Calculations on an O self-interstitial (O_i) in m-HfO2 (charge -2, C1 symmetry, atom: the defect's O, with 3 Hf and 4 O as neighbours) with RPBE at r2SCAN's lattice yield an Einstein frequency along the stiffest axis (all other atoms fixed) of 593 cm^-1.

Calculations on P on C's site next to interstitial C in 4H-SiC in P63mc (4H polytype, charge +1, C1 symmetry, atom: the defect's C, with 1 C, 2 Si and 1 P as neighbours) with DFT (r2SCAN) yield an Einstein frequency along the stiffest axis (all other atoms fixed) of 1027 cm^-1, a middle principal Einstein frequency of the atom with the rest of the lattice held fixed of 671 cm^-1 and an Einstein wavenumber along the softest principal axis (all other atoms fixed) of 308 cm^-1.

Calculations on the complex formed by Sn at a substitutional site and H in an interstitial position (Sn_Si–H_i) in Si (charge -1, C3v symmetry, atom: the defect's H, with 1 Si as neighbours) with DFT (r2SCAN) yield an Einstein frequency along the stiffest axis (all other atoms fixed) of 1375 cm^-1, a middle principal Einstein frequency of the atom with the rest of the lattice held fixed of 767 cm^-1 and an Einstein wavenumber along the softest principal axis (all other atoms fixed) of 766 cm^-1.